Calculated properties

PBE run on ZrTiSn2S8, sheet finished: mixing enthalpy ΔH_mix with respect to TiSnS4 and ZrSnS4 in the same 2D structure = 3.317 meV atom⁻¹